DFT results

Experimentally, GeTe (R3m) has a hole mass of 0.3 m_e (2e+20 carriers per cm³, density-of-states). Within HSE06 with spin-orbit coupling where it matters, averaged at 300 K, α-germanium telluride (#160) is found to have a mean hole mass in HSE06 of 0.20 mₑ.

Within r2SCAN meta-GGA, trigonal Cs14Rb4O7 (cesium rubidium oxide) (#147) is found to have a theoretical band gap of 0.00 eV.

Within HSE06 hybrid DFT, Be2GeCN4 (I-4) is found to have a theoretical band gap of 4.71 eV.

In experiments on Cs2Cd3Te4 (phase not stated), the density is 5.54 g/cm³. Within r2SCAN+rVV10, tetragonal Cs2Cd3Te4 (cesium cadmium telluride) (#132) is found to have a density of 5.49 g/cm³, an energy above competing phases of 20 meV/atom and a cohesive energy of 2.58 eV/atom.